Calculated properties

yttrium titanium tantalum oxide YTiTaO6 (P-31c, no. 163) by PBEsol => bulk modulus 165 GPa
intermetallic MnNi2Al (P4/mmm, no. 123) by PBEsol => bulk modulus 176 GPa